one-shot HSE06 on r2SCAN+rVV10 orbitals and geometries predicts that a freestanding ZrO2 membrane with (010) faces and 6 cation layers, derived from the polar oIII polymorph (Pca2_1) (polar c axis, -1.5% in-plane biaxial strain, unpassivated) (remark: not checked against measurements; the k-mesh can miss a band edge) has an average bulk-based EA of the two surfaces of 2.58 eV.